DFT results

formula	symmetry	system	theory	remark	result
Ti2Cd	P63/mmc	-	DFT (LDA)	-	density of states within about 0.2 eV of the Fermi level 1.713 states/eV per atom; largest spin moment on one atom 0.000 μB
MgZrIrCo	F-43m	(110) biaxial strain, ε = +3%	WC	-	density of states within about 0.2 eV of the Fermi level 0.378 states/eV per atom; mean Fermi velocity 3.283 10⁵ m/s
PdCuGa₂	Fm-3m	-	vdW-DF2	-	density of states within about 0.2 eV of the Fermi level 0.432 states/eV per atom; mean Fermi velocity 7.694 10⁵ m/s; elastic constant C11 58.44 GPa; elastic constant C12 66.38 GPa; elastic constant C44 -3.08 GPa
La₂Ga₂AlAs₅	I-4m2	at the lattice parameters of In₂Ga₂AlAs₅	DFT (LDA)	-	density of states within about 0.2 eV of the Fermi level 0.094 states/eV per atom
Ni₄AuSn₃	P4/mmm	-	HSE12s+SOC	-	density of states within about 0.2 eV of the Fermi level 0.281 states/eV per atom
NbRh₂Zn	P4/mmm	at the lattice parameters of MoRh₂Zn	DFT-HSE06	-	density of states within about 0.2 eV of the Fermi level 0.567 states/eV per atom; mean Fermi velocity 6.752 10⁵ m/s
In₂SnBi₂	C2/m	(100) biaxial strain, ε = +1%	MS-B86bl	doubtful	density of states within about 0.2 eV of the Fermi level 0.444 states/eV per atom; energy relative to the unstrained cell 0.820 meV/atom
HfWGe₂Si₂	P4mm	-	revTPSS	-	density of states within about 0.2 eV of the Fermi level 0.278 states/eV per atom
Ti₃Pt₂Ga	P4/mmm	-	SG4	-	density of states within about 0.2 eV of the Fermi level 0.968 states/eV per atom
Au₂AgZn	P4/mmm	external pressure of 9 GPa	DFT-r2SCAN	-	density of states within about 0.2 eV of the Fermi level 0.247 states/eV per atom; mean Fermi velocity 11.31 10⁵ m/s
IrZn2	P-62m	-	DFT-PBEsol	-	density of states within about 0.2 eV of the Fermi level 0.426 states/eV per atom
Si5C	P3m1	at 6 GPa	DFT (LDA)	-	density of states within about 0.2 eV of the Fermi level 0.167 states/eV per atom